[r2SCAN+rVV10] otherwise bare GaAs(110) surface under −1.5% biaxial strain, reaction CH3* + H* → CH4(g) (recombinative desorption) at two bonded surface atoms (Ga-CH3 and As-H), 1.31 nm² surface cell: Bader charge of the reacting As atom at the transition state = -0.56 e, Bader charge of the reacting Ga atom at the transition state = 0.87 e, Bader charge of the reacting H atom at the transition state = 0.00 e, Bader charge of the reacting C atom at the transition state = -0.40 e